We ran DFT (r2SCAN) on Ti3GeN2 (space group P63/mmc) and found that its cell length a is 3.000 angstrom and its unit cell dimension c is 17.86 angstrom. We ran DFT (r2SCAN) on Sr2IrO3 (space group Immm) and found that its cell length a is 3.664 angstrom, its lattice parameter b is 3.827 angstrom, its unit cell dimension c is 12.96 angstrom, its density ρ is 7.595 g/cm3, its avg. NN distance rNN is 2.155 angstrom and its closest atom–atom distance is 1.914 angstrom. When HfPt2S3Se3 (space group Cm) is calculated with HSE06+D3, the cell length a is 18.14 angstrom, the lattice parameter b is 3.623 angstrom, the unit cell dimension c is 5.910 angstrom, the density ρ is 7.711 g/cm3, the avg. NN distance rNN is 2.443 angstrom and the conventional unit-cell parameter β is 91.69 deg. We ran r2SCAN+D3(BJ) on Sb2SSe2 (space group Cm) and found that its cell length a is 6.892 angstrom, its lattice parameter b is 3.979 angstrom, its unit cell dimension c is 9.796 angstrom, its density ρ is 5.513 g/cm3, its avg. NN distance rNN is 2.776 angstrom and its avg. distance from Sb to its 6 NNs is 2.855 angstrom. We ran DFT-PBEsol on Cu2ZnPbSe4 (space group Fmm2) and found that its cell length a is 8.130 angstrom, its lattice parameter b is 8.125 angstrom, its unit cell dimension c is 11.35 angstrom, its density ρ is 6.342 g/cm3, its avg. NN distance rNN is 2.437 angstrom and its avg. distance from Zn to its 4 NNs is 2.447 angstrom. When a cadmium substitutional on aluminum (Cd_Al) (13-fold site) in Co3CuAl4 (space group P4/mmm) (1 of 16 replaced) is calculated with DFT (r2SCAN), the cell length a is 2.829 angstrom, the unit cell dimension c is 11.84 angstrom, the mean distance between the dopant and its 13 nearest neighbours is 2.721 angstrom and the ΔV/V (per-atom volumes) is 1.750 %. We ran DFT (r2SCAN) on La4Ga2Al (space group R-3m) and found that its cell length a is 5.282 angstrom and its unit cell dimension c is 25.75 angstrom. We ran DFT (r2SCAN) on an oxygen substitutional on chlorine (O_Cl) in B1 KCl (25% O doping) and found that its cell length a is 6.150 angstrom, its mean distance between the dopant and its 6 nearest neighbours is 3.075 angstrom and its ΔV/V (per-atom volumes) is -6.526 %. We ran DFT (r2SCAN) on Pb substituting for Si in Hf2ZnSi (space group P-1) (1 in 8) and found that its cell length a is 3.750 angstrom, its lattice parameter b is 5.361 angstrom, its unit cell dimension c is 7.640 angstrom, its mean distance between the dopant and its 9 nearest neighbours is 2.868 angstrom and its ΔV/V (per-atom volumes) is 2.285 %. We ran DFT (r2SCAN) on Ca2Cu4GeAs3 (space group P-4m2) and found that its cell length a is 4.100 angstrom, its unit cell dimension c is 10.36 angstrom, its density ρ is 6.023 g/cm3, its avg. NN distance rNN is 2.562 angstrom and its avg. distance from Ge to its 4 NNs is 2.488 angstrom. We ran DFT (r2SCAN) on a niobium substitutional on zirconium (Nb_Zr) in CaY2ZrP4 (space group P2/m) (1 of 4 replaced) and found that its cell length a is 6.783 angstrom, its lattice parameter b is 3.934 angstrom, its unit cell dimension c is 6.875 angstrom, its mean distance between the dopant and its 6 nearest neighbours is 2.646 angstrom and its ΔV/V (per-atom volumes) is -1.248 %. We ran DFT (r2SCAN) on Cl substituting for O (5-fold site) in Ba4Ir2O9 (space group P-3m1) (1 in 18) and found that its cell length a is 5.885 angstrom, its unit cell dimension c is 8.215 angstrom, its average distance from the dopant site to its nearest neighbor is 2.413 angstrom and its ΔV/V (per-atom volumes) is 2.661 %. We ran DFT (r2SCAN) on a lead substitutional on aluminum (Pb_Al) in Sc4InAlN6 (space group P2/m) (1 of 4 replaced) and found that its cell length a is 5.526 angstrom, its lattice parameter b is 3.189 angstrom, its unit cell dimension c is 7.736 angstrom, its mean distance between the dopant and its 6 nearest neighbours is 2.321 angstrom and its ΔV/V (per-atom volumes) is 2.358 %. When In2AsPS4Se4 (space group C2) is calculated with DFT (r2SCAN), the cell length a is 8.364 angstrom, the lattice parameter b is 9.402 angstrom, the unit cell dimension c is 5.843 angstrom, the density ρ is 3.910 g/cm3, the avg. NN distance rNN is 2.231 angstrom and the avg. distance from P to its 4 NNs is 2.129 angstrom. We ran DFT (r2SCAN) on In2AlN2P (space group C2) and found that its cell length a is 5.125 angstrom, its lattice parameter b is 15.32 angstrom, its unit cell dimension c is 3.550 angstrom, its density ρ is 5.216 g/cm3, its avg. NN distance rNN is 2.138 angstrom and its avg. distance from In to its 4 NNs is 2.263 angstrom. We ran DFT (r2SCAN) on La2Zn2In3 (space group P21/m) and found that its cell length a is 4.734 angstrom, its lattice parameter b is 7.430 angstrom and its unit cell dimension c is 10.47 angstrom. We ran DFT (r2SCAN) on a tin substitutional on titanium (Sn_Ti) (site 1 of 3) in MgTi5N6 (space group C2/m) (1 of 15 replaced) and found that its cell length a is 5.222 angstrom, its lattice parameter b is 9.054 angstrom, its unit cell dimension c is 5.220 angstrom, its mean distance between the dopant and its 6 nearest neighbours is 2.152 angstrom and its ΔV/V (per-atom volumes) is 2.047 %. We ran DFT-PBEsol on RuCoNi (space group Pmm2) and found that its cell length a is 2.573 angstrom, its lattice parameter b is 3.558 angstrom, its unit cell dimension c is 7.525 angstrom, its density ρ is 10.54 g/cm3, its avg. NN distance rNN is 2.428 angstrom and its closest atom–atom distance is 2.378 angstrom. When La2AuGa7 (space group P-4m2) is calculated with DFT (r2SCAN), the cell length a is 4.412 angstrom and the unit cell dimension c is 10.45 angstrom. We ran DFT (r2SCAN) on Ag substituting for Pt in PtAu3 (space group P-6m2) (1 in 9) and found that its cell length a is 2.844 angstrom, its unit cell dimension c is 9.707 angstrom, its mean distance between the dopant and its 12 nearest neighbours is 2.881 angstrom and its ΔV/V (per-atom volumes) is 0.398 %. We ran DFT (r2SCAN) on a tin substitutional on antimony (Sn_Sb) (3-fold site) in BaSb3 (space group C2/m) (1 of 24 replaced) and found that its cell length a is 10.94 angstrom, its lattice parameter b is 8.585 angstrom, its unit cell dimension c is 6.596 angstrom, its mean distance between the dopant and its 3 nearest neighbours is 2.893 angstrom and its ΔV/V (per-atom volumes) is -0.115 %. We ran DFT (r2SCAN) on BeHg3S4 (space group I-42m) and found that its cell length a is 5.661 angstrom and its unit cell dimension c is 11.19 angstrom. When K2Cu3Se4O12 (space group P-1) is calculated with DFT (r2SCAN), the cell length a is 5.432 angstrom, the lattice parameter b is 7.244 angstrom and the unit cell dimension c is 8.378 angstrom. When AgAsO3 (space group C2/m) is calculated with DFT-PBEsol, the cell length a is 5.010 angstrom, the lattice parameter b is 8.505 angstrom, the unit cell dimension c is 6.143 angstrom, the density ρ is 6.308 g/cm3, the avg. NN distance rNN is 1.937 angstrom and the conventional unit-cell parameter β is 111.8 deg. When a niobium substitutional on tantalum (Nb_Ta) in Ta2RuCo5 (space group Cmmm) (1 of 8 replaced) is calculated with DFT (r2SCAN), the cell length a is 7.303 angstrom, the lattice parameter b is 7.322 angstrom, the unit cell dimension c is 3.650 angstrom, the mean distance between the dopant and its 12 nearest neighbours is 2.585 angstrom and the ΔV/V (per-atom volumes) is 0.016 %. We ran DFT-PBEsol on Ti4NiCo (space group P4/mmm) and found that its cell length a is 2.957 angstrom, its unit cell dimension c is 9.529 angstrom, its density ρ is 6.159 g/cm3, its avg. NN distance rNN is 2.568 angstrom and its avg. distance from Ni to its 8 NNs is 2.581 angstrom. When a tin substitutional on indium (Sn_In) (site 1 of 4) in In4GaAlSb6 (space group C2) (8.33% Sn doping) is calculated with DFT (r2SCAN) (remark: doubtful: the cells may differ in a second way, such as a distortion that only some of them made, so their differences needn't come from the stated change), the cell length a is 8.141 angstrom, the lattice parameter b is 24.44 angstrom, the unit cell dimension c is 3.184 angstrom, the mean distance between the dopant and its 6 nearest neighbours is 3.078 angstrom and the ΔV/V (per-atom volumes) is 0.392 %. We ran DFT (r2SCAN) on Mg2Rh (space group P-62m) and found that its cell length a is 7.451 angstrom and its unit cell dimension c is 3.141 angstrom. We ran DFT (r2SCAN) on a silicon substitutional on germanium (Si_Ge) in Y4Ge2N (space group I4/mmm) (1 of 10 replaced) and found that its cell length a is 4.575 angstrom, its unit cell dimension c is 15.26 angstrom, its mean distance between the dopant and its 9 nearest neighbours is 3.125 angstrom and its ΔV/V (per-atom volumes) is -0.050 %. We ran DFT (r2SCAN) on a chlorine substitutional on tellurium (Cl_Te) in ordered Mg0.5Hg0.5Te (space group I-42d) (1 of 20 replaced) and found that its cell length a is 6.527 angstrom, its unit cell dimension c is 13.11 angstrom, its mean distance between the dopant and its 4 nearest neighbours is 3.090 angstrom and its ΔV/V (per-atom volumes) is 0.878 %. When a gallium substitutional on zinc (Ga_Zn) in NbIrZn (space group P-62m) (1 of 9 replaced) is calculated with DFT (r2SCAN), the cell length a is 7.401 angstrom, the unit cell dimension c is 2.896 angstrom, the mean distance between the dopant and its 12 nearest neighbours is 2.806 angstrom and the ΔV/V (per-atom volumes) is 0.186 %. When BaSi (space group Pnma) is calculated with DFT (r2SCAN), the cell length a is 9.405 angstrom, the lattice parameter b is 4.135 angstrom and the unit cell dimension c is 6.437 angstrom.